Computed values

polar Pca2₁ phase of HfO2 with 6.25 cat.% Y and compensating vacancies on 1.56% of O sites, zero stress, one Hf30Y2O63 SQS supercell, coherent switching path through the t-phase | DFT-r2SCAN (remark: the tetragonal structure is distorted) | spontaneous polarization (half the charge switched along c): 47.5 μC/cm²
tetragonal (P42/nmc) Hf0.5Zr0.5O2 doped with 18.8 at.% Ge (cation basis), σ = 0, single SQS configuration, Hf13Zr13Ge6O64 | r²SCAN+rVV10 (remark: not checked against measurements; the tetragonal cell is distorted, and is tetragonal only on average) | mean optical permittivity: 4.74
S/Al(111) (fcc) with one S adatom per cell, surface area per cell: 111 Å² | DFT-r2SCAN (remark: not checked against measurements) | fraction of reflected electrons that keep their in-plane wavevector: 0.72 | fraction of electrons reflected into another band: 0.06
the reaction MoO2Br2* → MoOBr2* + O* on Mo(110) precovered with 5.3 H per nm², 1.12 nm² cell | harmonic transition-state theory on RPBE//rev-vdW-DF2 (remark: it may split as it lands; the barrier may be too high, as the path starts above the reactants' lowest state; may be too fast, as any rise to the separated fragments isn't counted) | log10 of the forward rate constant in s⁻¹ (200 °C): 6.9 | log10 of the forward rate constant in s⁻¹ (300 °C): 8.0 | log10 of the forward rate constant in s⁻¹ (400 °C): 8.7
W on Ga's site with added F near the interface of amorphous Al2O3 on amorphous InGaZnO4, 2.4 Å into the amorphous InGaZnO4 from interface 1 | HISS (remark: one site in one model; includes a wider rearrangement of the stack; not checked against measurements) | binding energy (positive if bound) relative to a free F atom (charge +2 before and after): 5.49 eV | binding energy (positive if bound) relative to a free F atom (Fermi level at the VBM of amorphous InGaZnO4): 2.37 eV | binding energy (positive if bound) relative to a free F atom (Fermi level at mid-gap of amorphous InGaZnO4): 4.15 eV | binding energy (positive if bound) relative to a free F atom (Fermi level at the CBM of amorphous InGaZnO4): 5.49 eV
iridium (space group #225), N–N interstitial–interstitial complex, supercell: 108 sites, separation: 3.26 Å, shared host neighbors: none, Ir neighbors of each N: 4 | RPBE on rescaled r²SCAN geometries (remark: not checked against measurements; the interaction reaches far, so further shells and periodic images may matter) | binding energy (positive if they attract): 0.308 eV
reaction Ti(CH3)(NH2)Cl3* + H* → Ti(NH2)Cl3* + CH4* on the N/Ti-terminated TiN(100) surface | harmonic transition-state theory on RPBE//rev-vdW-DF2 | log10 of the forward rate constant in s⁻¹ (200 °C, per site at unit coverages): -1.8 | log10 of the forward rate constant in s⁻¹ (300 °C, per site at unit coverages): 0.6 | log10 of the forward rate constant in s⁻¹ (400 °C, per site at unit coverages): 2.3 | log10 of the backward rate constant in s⁻¹ (300 °C, per site at unit coverages): -13.0
wurtzite AlN with Ca on 25% of the cation sites and Hf on 25% of the cation sites, stress-free, one quasi-random Al24Ca12Hf12N48 cell, lowest unconstrained path found for polarization reversal in 48 formula units | HSE06 on r²SCAN+rVV10 geometries (remark: not checked against measurements) | switching barrier: 32.3 meV per formula unit
h-boron nitride (space group #194), interstitial Pt atom | r²SCAN+rVV10 with HSE06 band edges (remark: a lower state may be missing) | zero phonon line (hole capture at charge -2): 4.11 eV | relaxation energy (hole capture at charge -2): 1.09 eV | mean phonon energy (hole capture at charge -2): 72 meV | lower bound on the Huang Rhys factor (hole capture at charge -2): 15.3 | classical barrier to nonradiative capture (hole capture at charge -2): 2.09 eV | emission width at 300 K (hole capture at charge -2): 0.70 eV
dissociative attachment process e + SnBr2I → Br + SnBrI⁻ in the gas phase | CCSD(T)//ωB97X-D3(BJ) (remark: not checked against measurements) | thermochemical threshold energy at 0 K: -0.36 eV
pentatungsten trisilicide (space group #140), native Si interstitial, two Si atoms sharing one Si site, pair axis roughly ∥ ⟨001⟩ | r²SCAN + dilute-defect thermodynamics with r²SCAN vibrations (remark: not checked against measurements) | log10 of the equilibrium concentration per lattice site at 400 °C (stoichiometric crystal): -37.7 | log10 of the equilibrium concentration per lattice site at 400 °C (0.2 at.% excess Si): -33.8 | log10 of the equilibrium concentration per lattice site at 400 °C (0.2 at.% excess W): -39.1
acid hydrolysis of the Si-O bond in Si(CH3)3-OSi(CH3)3 by aqueous H3O⁺, with 3 extra water molecules treated explicitly, 1 mol L⁻¹ etchant, direct pathway involving no adduct | r²SCAN-D4/SMD//B3LYP-D4 (remark: this method missed its lab check; a structure keeps a stray imaginary mode; probably too high, as the hydronium must stay beside the bond) | Gibbs energy of the transition state relative to the separated reactants (Si-O forms and Si-O breaks, 25 °C): 94.6 kJ/mol
clean Co(0001), reaction Hf(NMe2)4 → C8H23HfN4* + H* (by C-H scission; Hf(NMe2)4 = tetrakis(dimethylamido)hafnium) at a full inhibitor layer of acetylacetone (enol) (bound by Hacac → C5H7O2* + ½ H2; 2.7 per nm²), in-plane cell area 1.47 nm² | r²SCAN+rVV10 (remark: not checked against measurements; a product has no bond to the surface, and might desorb; the inhibitors move aside, over an unknown barrier) | reaction energy (from the separated reactants to the adsorbed products): 0.41 eV
reaction in water in which HF, acting with H3PO4, cleaves the Si–O bond of a SiF3-OSiH3 cluster used to model SiO2, microsolvated by 3 additional H2O, c(preassociated etchant) = 1 mol/L, associative path | ωB97M-V/C-PCM//B3LYP-D4 (remark: this method missed its lab check) | Gibbs energy barrier at 25 °C (largest rise from the reactants or any minimum reached first): 50.6 kJ/mol | log10 of the Eyring rate per bond in s⁻¹ (25 °C, 1 mol/L of preassociated etchant): 3.9
(001)-oriented polar orthorhombic Hf0.5Zr0.5O2 (space group Pca2_1) between short-circuited (110)-oriented molybdenum electrodes, 8 cation planes thick, ordered alloy, bcc Mo strained to fit the film, abrupt single-domain model, polarization counted from cubic fluorite, polarized from bottom to top, with one O vacancy between cation planes 2 and 3 from the bottom, on a site that is fourfold in the bulk, one per 79 Å², neutral cell | PBEsol with a finer k-mesh on r²SCAN+rVV10 geometries (remark: not checked against measurements) | vacancy formation energy (relative to O2 at 0 K, uncorrected): 5.95 eV
Si(111) with every top Si atom bearing a single F, etch step (*Si)3Si• + FNO(g) → (*Si)3SiF + NO(g) (the dangling bond taking F from FNO), 1.15 nm² slab cell | rev-vdW-DF2//r²SCAN+rVV10 (remark: not checked against measurements) | reaction energy (from the separated reactants to the separated products): -2.52 eV | reaction energy (from the separated reactants to the adsorbed products, before desorption): -2.67 eV | desorption energy of the gaseous product: 0.15 eV